DFT results

formula & space group & theory & ρ$_{calc}$ [g cm⁻³] & average nearest-neighbor distance [Å] & length of lattice vector a [Å] & cell length b [Å] & c lattice constant [Å] & conventional-cell β [°] \\
\hline
Sn7Si2C3 & Cm & DFT (r2SCAN) & 5.733 & 2.321 & 13.18 & 3.923 & 11.43 & 115.2 \\